compound & system & functional & remark & C_Q(¹¹⁵In) [MHz] & asymmetry parameter η of the electric field gradient tensor \\
\hline
amorphous InGaZnO4 & In atom (bonded to 5 O; 3.31 Å from the defect) at interstitial H (charge +1; as a hydroxyl; nearest metals Zn at 2.4 Å, Zn at 2.5 Å, Zn at 2.6 Å, In at 2.7 Å and Zn at 2.9 Å) & r2SCAN meta-GGA & such values missed their lab check, which had only other elements; a learned potential made the glass; includes a lasting rearrangement of the glass & 181 & 0.53 \\